DFT results

beryllium manganese bromide Be₂MnBr₆ (Ibam) by r2SCAN+U+rVV10 → a-axis hole effective mass 2.0 mₑ, m*h,b 3.5 mₑ, mh* along c 6.0 mₑ
AtFORa₂ (C2/m) by r2SCAN+rVV10 → m*h,b 2.0 mₑ